Simulation summary

Crystal	Space group	Case	Method	Remark	Mo 3d core-level shift relative to the perfect crystal [eV]
2H-MoS2	P63/mmc	F on S's site, 2H polytype, at the measured lattice, charge +1, atom: Mo with 1 F at 2.21 Å and 5 S at 2.38 to 2.39 Å, 2.2 Å from the defect	PBEsol ΔSCF on r²SCAN geometries	such values missed their lab check, which had only other elements; less sure, as charge may have moved towards the hole	0.67